formula; space group; system; method; result
In3BP2As2; Pmm2; -; LDA; average volume per atom 22.1 Å³/atom
PbHgSSe; Pmm2; -; PBEsol; "DOS near E_F (about ±0.2 eV) 0.192 states/eV per atom; Fermi velocity averaged over the Fermi surface 6.445 10⁵ m/s"
FeCo2Pt; P2/m; +2.25% shear strain between [010] and [100]; LDA; "DOS near E_F (about ±0.2 eV) 0.992 states/eV per atom; Fermi velocity averaged over the Fermi surface 2.890 10⁵ m/s; spin polarisation of the electronic states near the Fermi level -44.73 %; largest local spin magnetic moment μ_spin 2.555 μB; energy difference ΔE with respect to the unstrained lattice 2.486 meV per atom; τ_shear 3.031 GPa"
Si4C3Ge; Cm; +2% uniaxial strain along [001]; revPBE; DOS near E_F (about ±0.2 eV) 0.117 states/eV per atom